DFT-LDA gives Pb_Si in tetragonal SiO2 (space group I-42d) (1 in 16) (remark: doubtful: it includes the strain energy of another functional's geometry) a substitution energy of 7.70 eV.

OFR2 gives neutral V_Mn in tetragonal FeMnSr2O6 (space group P4/mmm) (40-atom cell, from the pure elements) (remark: doubtful: it includes the strain energy of another functional's geometry) a formation energy of 7.29 eV.

r²SCAN+rVV10 gives neutral V_O (site 3 of 3) in a sheet of MnTeMoO6 (36-atom cell) (remark: doubtful) an ionization potential of 5.93 eV.

DFT-LDA gives hexagonal NiMg2Si (space group P63/mmc) (remark: doubtful: it includes the strain energy of another functional's geometry) a formation energy of -0.33 eV/atom.

r²SCAN predicts that the (11-20) surface of hexagonal GaNiTi4N2 (space group P-6m2) (5.9 Å film) has a density of states within about 0.2 eV of the Fermi level of 0.609 states/eV per atom.

MS1 gives neutral Ba_i in tetragonal BaHAt (space group P4/nmm) (24-atom cell) a net spin moment of the cell of 1.999 μB and a largest spin moment on one atom of 0.117 μB.

r²SCAN+D4 predicts that orthorhombic CdMgSSe (space group Pmc21) has a volume of 25.4 Å³/atom.

r²SCAN+SOC predicts that the (100) surface of Ag7Al (space group I4/mmm) (4.0 Å film) has a density of states within about 0.2 eV of the Fermi level of 0.322 states/eV per atom.

HSE06+D3 predicts that monoclinic Al2GaSe3 (space group C2/m) has a mean distance to the nearest neighbour of 2.431 Å and a mean distance from Ga to its 4 nearest neighbours of 2.476 Å.

r²SCAN gives neutral Al_Hf in AlHf2N MAX phase (32-atom cell, from the pure elements) a formation energy of 2.23 eV.

r²SCAN gives Se_Ge in kesterite ZnCu2GeS4 (1 in 4) a lattice constant a of 5.338 Å, a lattice constant c of 10.57 Å, a mean distance from the doped site to its 4 nearest neighbours of 2.453 Å and a change in volume per atom of 1.632 %.

r²SCAN predicts that K substituting for La (next to 2 As, 1 Sb and 3 Te) in La6Sb2AsTe3 (space group P-1) (1 in 18) has a density of states within about 0.4 eV of the Fermi level of 0.397 states/eV per atom.

MS-B86bl predicts that neutral La_Mg (9-fold site) in tetragonal ScLa3Mg4 (space group P4/mmm) (32-atom cell) has a density of states within about 0.4 eV of the Fermi level of 1.050 states/eV per atom.

GGA-PBEsol predicts that the (10-10) surface of rhombohedral Pb3MgS4 (space group R-3m) (3.5 Å film) has a calculated smallest direct gap of 0.222 eV.

HSE predicts that the (100) surface of tetragonal In2La4O (space group I4/mmm) (9.8 Å film) has a density of states within about 0.2 eV of the Fermi level of 0.598 states/eV per atom.

HISS gives Y_Pd (site 2 of 2) in D022 Pd3Ta (space group I4/mmm) (1 in 27) a density of states within about 0.4 eV of the Fermi level of 0.339 states/eV per atom.

HSE predicts that TiNb3C2As2 (space group P3m1) has a density of states within about 0.4 eV of the Fermi level of 0.240 states/eV per atom.

vdW-DF2 gives neutral V_S (site 1 of 2) in rhombohedral In3Se2S2 (space group R3m) (28-atom cell, from the pure elements) (remark: doubtful: it includes the strain energy of another functional's geometry) a formation energy of 0.30 eV.

HSE gives Cd_Sn (9-fold site) in orthorhombic Sn3In2Ba3 (space group Cmcm) (16.7% Cd) a density of states within about 0.4 eV of the Fermi level of 0.332 states/eV per atom.

r²SCAN predicts that neutral W_Hf in cubic Zn4WHf (space group F-43m) (24-atom cell) has a mean outward shift of the defect site's first shell of neighbours of -0.040 Å and a largest shift of a host atom of 0.119 Å.

HSE predicts that a (11-20)-oriented slab of AgPt2 (about 12 Å thick ({110} on the underlying cubic axes), with Cu for the outermost Ag) has a calculated band gap of 0.00 eV.

r²SCAN+rVV10 predicts that neutral P_In (site 1 of 3) in orthorhombic ordered In0.875Al0.125P (space group Fmm2) (32-atom cell) has a net spin moment of the cell of 0.000 μB and a largest spin moment on one atom of 0.000 μB.

r²SCAN+D3(BJ) predicts that a two-dimensional crystal of monoclinic Mo2W3S7Se3 (space group Cm) (2 layers) has a calculated band gap of 1.07 eV.

r²SCAN predicts that neutral V_In in cubic InAuNi4 (space group F-43m) (24-atom cell) (remark: not the ground state; doubtful) has a mean outward shift of the defect site's first shell of neighbours of -0.047 Å and a largest shift of a host atom of 0.261 Å.